First-principles data

Σ37 (743)[-111] symmetric tilt grain boundary in bcc Nb; r2SCAN meta-GGA (remark: not checked against measurements); work of cohesion of the perfect crystal across the grain-boundary planes 4.99 J/m²